DFT results

With DFT-HSE06, we obtain for Cu$_{2}$InGaTe$_{2}$Se$_{2}$ (space group P1) a heat of formation of -0.51 eV/atom.

Calculations on HfRhNiCu (space group Pmmm) with DFT-PBEsol yield a heat of formation of -0.55 eV/atom.

Calculations on TiAu$_{2}$ (space group I4/mmm) with TPSS (remark: doubtful: it includes the strain energy of another functional's geometry) yield a heat of formation of -0.45 eV/atom.

Calculations on ZrRuTe (space group F-43m) with DFT-HSE06 yield a heat of formation of -0.98 eV/atom.

With BEEF-vdW, we obtain for Ba$_{2}$Pt$_{3}$ (space group R$\bar{3}$m) a heat of formation of -0.80 eV/atom.

Calculations on Ta$_{2}$Nb$_{3}$HfC$_{6}$ (space group P3m1) with MACE-MPA-0 (machine-learned potential) yield a heat of formation of -0.68 eV/atom.

Calculations on ordered Sn$_{0.25}$Ge$_{0.125}$Si$_{0.625}$ (space group Pmm2) with LAK (remark: doubtful: it includes the strain energy of another functional's geometry) yield a heat of formation of 0.13 eV/atom.

With DFT-r2SCAN, we obtain for BaScSi (space group P4/nmm) a heat of formation of -0.57 eV/atom.

Calculations on PtNiAl$_{2}$ (space group I$\bar{4}$m2) with mBEEF yield a heat of formation of -0.93 eV/atom.

Calculations on ZrHfNbN$_{3}$ (space group P3m1) with DFT-r2SCAN yield a heat of formation of -1.66 eV/atom.

With DFT (LDA), we obtain for PbHg7SSe7 (space group P3m1) (remark: doubtful: it includes the strain energy of another functional's geometry) a heat of formation of -0.20 eV/atom.

Calculations on K2H2SSe (space group Pm) with SevenNet-l3i5 (machine-learned potential) yield a heat of formation of -0.73 eV/atom.